DFT results

Ti4Al3 (space group P6/mmm), +3% shear strain between [1-100] and [0001] / HISS / lowest ω_opt(Γ) (< 0 if imaginary): 153.5 cm⁻¹